Simulation summary

Rh4NiZn(010) surface (space group #12), thickness t = 7.9 Å by DFT (PBEsol) → DOS within ~0.2 eV of EF 1.679 states/eV per atom
HfTi2C2(11-20) surface (space group #166), thickness t = 7.9 Å by DFT (r2SCAN) → DOS within ~0.2 eV of EF 0.607 states/eV per atom